Calculated properties

LAK ΔSCF on r²SCAN geometries predicts that an In atom (neighbours O at 2.10, 2.11, 2.13, 2.16 and 2.35 Å; nearest metal Ga at 3.27 Å; 2.56 Å from the defect) at an O vacancy (charge +2; the missing O was bonded to 3 In and 1 Ga; nearest metals In at 2.2 Å, Ga at 2.4 Å, In at 2.4 Å, In at 2.6 Å and Ga at 3.4 Å) in InGaZnO₄ with an amorphous structure (remark: not checked against measurements; a learned potential made the glass; without the cell's charged background, about 0.2 eV higher per unit of positive charge) has an In 3d chemical shift in binding energy, referenced to the average of all In sites in the defect-free film of 0.77 eV.